[r2SCAN] ordered InSe₀.₅S₀.₅, freestanding sheet, strained +0.5% along both in-plane axes (remark: doubtful): ionisation energy = 6.33 eV
[PBEsol] SnO, freestanding sheet, strained +1.6% along both in-plane axes: ionisation energy = 5.48 eV
[PW91] Mo₃S₅Se, freestanding sheet (remark: doubtful): ionisation energy = 5.70 eV
[r2SCAN] PdTa2S5, sheet, on the lattice of PdTa2Se5: ionisation energy = 5.94 eV
[r2SCAN+D3(BJ)] CaCl₂, freestanding sheet, in-plane uniaxial ε = +3%, ⊥ shortest lattice translation: ionisation energy = 8.50 eV
[PBEsol] ordered MoSe₀.₅S₁.₅, freestanding sheet, strained -0.8% along both in-plane axes: ionisation energy = 5.76 eV
[PBE] SnSb2Te4, sheet: ionisation energy = 4.94 eV
[LDA] AsSbSeTe₂, freestanding sheet: ionisation energy = 4.70 eV
[PBE] ordered PbS₀.₅Se₀.₅, freestanding sheet (remark: doubtful): ionisation energy = 4.42 eV
[r2SCAN] WSSe, freestanding sheet: ionisation energy = 5.53 eV
[LAK] PbSe, sheet, +2.4% biaxial strain in its plane: ionisation energy = 4.78 eV
[LDA] InSe, freestanding sheet: ionisation energy = 6.19 eV
[HSE06@PBE] MoSTe, freestanding sheet (remark: doubtful): ionisation energy = 6.11 eV
[PBE] ordered W₀.₇₅Mo₀.₂₅S₂, freestanding sheet, ΔL/L0 = +2% along the in-plane direction orthogonal to a shortest lattice vector, other dimensions clamped: ionisation energy = 5.60 eV
[PBEsol] WSeTe, sheet, -1% uniaxial strain in its plane, at right angles to a shortest lattice vector: ionisation energy = 4.85 eV
[WC] GaAsP₂, freestanding sheet (remark: doubtful): ionisation energy = 5.48 eV